TiGeSiO6 (P2) was studied in r2SCAN, where its volume per atom equals 16.6 Å^3/atom.